Simulation summary

Calculations on Cs4HgCdTe2 (R-3m, #166) (+2% (0001) biaxial strain, out-of-plane dimension fixed) with PBE yield an energy relative to the unstrained structure of 2.623 meV atom⁻¹ and an average in-plane stress (tensile positive) of 0.473 GPa.

With EAM (force field), we obtain for WFe (Cmmm, #65) (-2% uniaxial strain parallel to [001]) an energy relative to the unstrained structure of 4.623 meV atom⁻¹ and a uniaxial stress (+ tensile, − compressive) of -5.293 GPa.

Calculations on Y2TaNbO8 (C2, #5) (-3% uniaxial strain parallel to [010]) with r2SCAN yield an energy relative to the unstrained structure of 7.579 meV atom⁻¹ and a uniaxial stress (+ tensile, − compressive) of -6.545 GPa.

With PBE, we obtain for BaSrTi2O6 (P4/mmm) (+6.75% shear strain between [110] and [001]) an energy relative to the unstrained structure of 20.46 meV atom⁻¹ and a shear component of the stress tensor of 7.706 GPa.